DFT results

When P_In in bixbyite In₂O₃ in Ia3̄ (In position of site symmetry C2, defect charge +2) is calculated with r²SCAN, the smallest eigenvalue of the on-site force-constant matrix of P is 44.9 eV/Å², the on-site force constant of P along the intermediate principal axis is 48.5 eV/Å² and the P self-force constant along the stiffest principal axis is 59.8 eV/Å².